Ga17AlO18(AsO4)6 (P1) by r2SCANh => magnetization M 0.00 μ_B/atom
SrAs2O6 (P-31m) by r2SCAN => cell volume per atom 12.5 A^3/atom
La3Ga4Ge4 (Immm) by r2SCAN+rVV10 => cell volume per atom 22.3 A^3/atom
RaSr(O2)2 (C2/m) by r2SCAN+rVV10 => rigidity modulus 29 GPa, tensile modulus 79 GPa
TiWCu(001) (P4/nmm) by r2SCAN => DFT-r2SCAN adsorption energy of atomic fluorine -2.711 eV
Ta2Cu(110) (I4/mcm) by r2SCAN => surface formation energy 2.80 J/m2
Rh2AuSn4 (R-3m) by r2SCAN => cell volume per atom 21.0 A^3/atom
Zn2SnSiN4 (Pc) by r2SCAN => volumetric mass density 5.88 g/cm^3, formation energy ΔEcp relative to the most competing phases 12 meV per atom, cohesion energy 4.27 eV atom⁻¹
Al3O3N (R-3m), F interstitial by r2SCAN (remark: in a cell of 14 atoms) => binding energy (BE) of one additional F atom -0.66 eV, relaxation volume of one F interstitial 10.5 Å3
Cu7AuP8N16 (I-4) by B3LYP => volumetric mass density 5.70 g/cm^3, formation energy ΔEcp relative to the most competing phases 109 meV per atom
Sr7CoTi6Ir2O24 (P1) by HSE06 (remark: the magnetic order is undecided) => magnetization M 0.03 μ_B/atom
Lu5Pd2Bi (I4/mcm) by r2SCAN => theoretical band gap 0.00 eV
Li24RuNb7O28 (P1) by r2SCAN => cell volume per atom 9.7 A^3/atom
Ag2CdSnTe4 (I-4) by HSE06 => magnetization M 0.00 μ_B/atom
La3Cu3Bi4 (I-43d) by r2SCAN+rVV10 => cell volume per atom 25.2 A^3/atom
W2Co21B6 (Fm-3m) by r2SCAN => magnetization M 0.85 μ_B/atom